DFT results

Within r2SCAN+rVV10, diamond(111), with one H on each top C atom, after replacing 9.1 H per nm² by F (0.88 nm^2 surface supercell) (remark: from a provisional projection) is found to have a mean F-C ICOHP (added F bonded to 1 C) of -11.35 eV and a mean F-C bond order ICOBI (added F bonded to 1 C) of 0.85.